DFT results

## low-density amorphous InGaZnO₄ (5.53 g/cm³), In atom (neighbours O at 2.04, 2.07, 2.13 and 2.14 Å; nearest metal Ga at 3.05 Å; 2.18 Å from the defect) at an O vacancy (charge +2; the missing O was bonded to 1 In, 1 Ga and 1 Zn; nearest metals Ga at 1.8 Å, Zn at 1.8 Å, In at 2.2 Å, Zn at 2.8 Å and Zn at 3.3 Å)
LAK on r2SCAN geometries results
remark: such values missed their lab check, which had only other elements; a learned potential made the glass
¹¹⁵In C_Q: 327 MHz
quadrupolar asymmetry parameter ηQ: 0.57